compound	space group	case	functional	remark	result
Zn2Si5O12	P212121	-	DFT-HSE06	-	theoretical band gap 5.78 eV
V11ReSi4	I-42m	-	DFT-r2SCAN	-	volumetric mass density 6.95 g/cm^3; cohesion energy 5.40 eV per atom; DOS(EF) 1.174 per eV per atom
Ba3Gd4O9	R32	-	DFT-r2SCAN	the magnetic order is undecided	magnetic moment 0.00 μ_B/atom
hexagonal Cr4C3N	#187	-	DFT-r2SCAN	-	rigidity modulus 285 GPa; Young modulus 681 GPa
ErPtGa5	P4/mmm	-	anisotropic Eliashberg theory in r2SCAN	-	anisotropic Migdal–Eliashberg critical temperature Tc calculated with r²SCAN 1.9 K
cubic Be3Co4Ti	#229	-	DFT-r2SCAN	-	volumetric mass density 6.69 g/cm^3; signed distance to the hull of all other phases (positive above) 77 meV per atom; cohesion energy 4.56 eV per atom; DOS(EF) 0.40 per eV per atom
rhombohedral PtNiO3	#161	temperature: 300	r2SCAN+U	without scattering by spins	lattice thermal conductivity along the most conductive direction at 300 K (BTE, r2SCAN+U) 47.94 W/m·K; orientation-averaged κph at 300 K with all elements monoisotopic (Boltzmann transport, r2SCAN with a Hubbard U correction) 44.08 W/m·K; r2SCAN+U phonon thermal conductivity in the a direction at 300 K from Boltzmann transport theory 41.21 W/m·K; r2SCAN+U phonon thermal conductivity in the b direction at 300 K from the Boltzmann transport equation 41.21 W/m·K; κph ∥ c (300 K, BTE, r2SCAN with Hubbard U) 47.94 W/m·K
orthorhombic PtIrTaTiGe2	#26	-	DFT-r2SCAN	-	phonon mean free path at which the normalized cumulative κL reaches 0.5 (BTE with r2SCAN, T = 300 K) 65.3 nm; fractional four-phonon contribution to the inverse lifetime of heat-carrying phonons at 300 K from Boltzmann transport theory at the r2SCAN level 3.6 %
Pd8Ge	Cmmm	-	DFT-r2SCAN	-	V/N 15.4 Å3/atom
trigonal PtCaTe2Cl2	#164	-	r2SCAN+rVV10	-	volumetric mass density 5.55 g/cm^3; signed distance to the hull of all other phases (positive above) 46 meV per atom; cohesion energy 4.23 eV per atom
cubic InNi4Sc	#216	-	DFT-r2SCAN	-	rigidity modulus 70 GPa; Young modulus 184 GPa
rhombohedral NbMg3N3F	#160	-	DFT-r2SCAN	-	formation energy from the elements -1.55 eV per atom